First-principles data

Calculations on the (110) surface of LaYAg2 (Fm-3m) (10.4 Å film) with HSE yield a N(E) within ~0.2 eV of E_F of 0.821 states/eV per atom.